Computed values

HLE17 run on barium hexafluorotitanate [R-3m] finished: computed electronic band gap = 4.50 eV
r2SCAN run on In7Sn2 [P-31m], +0.8% biaxial strain in the (11-20) plane finished: computed electronic band gap = 0.00 eV